{"compound": "LaCu4Si2", "space_group": "Cmmm", "system": "(010) surface", "method": "r²SCAN", "work function [eV]": 2.3}
{"compound": "(1 0 0)-oriented CeIr2 surface", "space_group": "Fd-3m", "method": "PBEsol", "work function [eV]": 3.6}
{"compound": "(1 1 2)-oriented PdCd3 surface", "space_group": "I4/mmm", "method": "r²SCAN", "work function [eV]": 4.4}
{"compound": "(2 0 1)-oriented Hf3Ge surface", "space_group": "P4_2/n", "method": "r²SCAN", "work function [eV]": 3.6}
{"compound": "(1 1 0)-oriented BaOsGa3 surface", "space_group": "Pm-3m", "method": "r²SCAN", "work function [eV]": 3.7}
{"compound": "(0001)-oriented Ti2PbC surface", "space_group": "P6_3/mmc", "method": "r²SCAN", "work function [eV]": 4.7}
{"compound": "(10-11)-oriented Tb2FeCo3 surface", "space_group": "R-3m", "method": "r²SCAN", "work function [eV]": 2.7}
{"compound": "(0 0 1)-oriented HfTiSi surface", "space_group": "I4/mmm", "method": "r²SCAN", "work function [eV]": 3.4}
{"compound": "(11-22)-oriented Laves phase Ti2Ni3Si surface", "system": "no spin", "method": "PBEsol", "work function [eV]": 4.4}
{"compound": "(10-12)-oriented Hf2Ta2Al3 surface", "space_group": "P6/mmm", "method": "r²SCAN", "work function [eV]": 4.1}
{"compound": "Mg16CdAl12", "space_group": "I-43m", "system": "(110) surface", "method": "r²SCAN", "work function [eV]": 3.8}
{"compound": "(1 0 2)-oriented TlCu4Se3 surface", "space_group": "P4/mmm", "method": "PBEsol", "work function [eV]": 4.8}
{"compound": "ScZr2Sb", "space_group": "P42/mmc", "system": "(210) surface", "method": "r²SCAN", "work function [eV]": 3.6}
{"compound": "(1 1 0)-oriented Ba3GaO surface", "space_group": "Pm-3m", "method": "r²SCAN", "work function [eV]": 2.1}
{"compound": "(2 1 0)-oriented rutile iridium(IV) oxide surface", "method": "r2SCAN+rVV10", "work function [eV]": 5.8}
{"compound": "Fe6Ge2B", "space_group": "P-62m", "system": "(10-10) surface", "method": "r²SCAN", "work function [eV]": 4.6}
{"compound": "(0001)-oriented CaNbB4 surface", "space_group": "P6/mmm", "method": "PBEsol", "work function [eV]": 3.1}
{"compound": "(2 2 1)-oriented Nb3Ga2 surface", "space_group": "P4/mbm", "method": "r²SCAN", "work function [eV]": 4.4}
{"compound": "(1 1 2)-oriented Rh2Pt5 surface", "space_group": "C2/m", "method": "r²SCAN", "work function [eV]": 5.5}
{"compound": "As3Se4", "space_group": "C2/m", "system": "(11-2) surface", "method": "r2SCAN+rVV10", "work function [eV]": 4.7}
{"compound": "Y3Pd4", "space_group": "R-3", "system": "(10-10) surface", "method": "r²SCAN", "work function [eV]": 3.2}
{"compound": "(3 1 0)-oriented Ti4TaMo surface", "space_group": "C2/m", "method": "r²SCAN", "work function [eV]": 4.4}
{"compound": "Y2Zr2N3", "space_group": "C2/m", "system": "(31-1) surface", "method": "r²SCAN", "work function [eV]": 2.9}
{"compound": "(2 0 1)-oriented Nb6RuZn surface", "space_group": "Pm-3", "method": "r²SCAN", "work function [eV]": 4.1}
{"compound": "(3 1 0)-oriented Cu7Au3 surface", "space_group": "C2/m", "method": "r²SCAN", "work function [eV]": 4.7}
{"compound": "ThGe2", "space_group": "Cmmm", "system": "(131) surface", "method": "r2SCAN+rVV10", "work function [eV]": 3.7}
{"compound": "(0 0 1)-oriented Hf2Ta2C3 surface", "space_group": "C2/m", "method": "r²SCAN", "work function [eV]": 3.9}
{"compound": "(11-20)-oriented PtTl surface", "space_group": "P6_3/mmc", "method": "r²SCAN", "work function [eV]": 4.5}
{"compound": "(3 1 2)-oriented ditantalum silicide surface", "space_group": "I4/mcm", "method": "r²SCAN", "work function [eV]": 4.2}
{"compound": "TlSc3N2", "space_group": "P63/mmc", "system": "(10-10) surface", "method": "r²SCAN", "work function [eV]": 3.2}
{"compound": "(2 0 1)-oriented ordered Zr0.8Ti0.2N surface", "space_group": "C2/m", "method": "r²SCAN", "work function [eV]": 2.8}
{"compound": "(0 1 1)-oriented AuGa surface", "space_group": "Pnma", "method": "RPBE", "work function [eV]": 4.1}